{"formula": "TiCrAs", "sg": "P-62m", "xc": "PBEsol with the coupling to phonons", "γ [mJ/(mol K²)]": 5.04}
{"formula": "NbZr5C5", "sg": "C2/m", "xc": "PBEsol with the coupling to phonons", "γ [mJ/(mol K²)]": 10.38}
{"formula": "BiCu", "sg": "Pmma", "xc": "PBEsol with the coupling to phonons", "γ [mJ/(mol K²)]": 2.38}
{"formula": "V2TiC3", "sg": "C2/m", "xc": "PBEsol with the coupling to phonons", "γ [mJ/(mol K²)]": 10.22}